First-principles data

## F-decorated As vacancy near the Al₂O₃ interface on the Ga-terminated GaAs(001) surface, interface 1 (cation-terminated upper (001) face of GaAs under Al₂O₃), 1.7 Å into GaAs
HSE results
remark: one site in one model; the defect moves or rebonds away from this site; includes a wider rearrangement of the stack; a lower state of another sort isn't counted; not checked against measurements
E_bind(F) referenced to F interstitial 8.4 Å deep in GaAs, EF at valence-band maximum of GaAs, positive for binding: 2.36 eV

## amorphous Ga-Zn oxide (Ga:Zn = 1:1), Zn atom (neighbours O at 1.96, 1.99 and 2.10 Å; H at 1.57 Å; nearest metal Zn at 2.59 Å; 1.57 Å from the defect) at interstitial H (charge -1; as H on metal; nearest metals Zn at 1.6 Å, Zn at 2.0 Å, Zn at 3.2 Å, Ga at 3.2 Å and Zn at 3.5 Å)
HSE06 ΔSCF on r2SCAN geometries results
remark: not checked against measurements; a learned potential made the glass; usually not the lowest form at this charge; without the cell's charged background, about 0.2 eV higher per unit of positive charge
zinc 2p core-level binding energy minus its mean value in the film without defects: -0.18 eV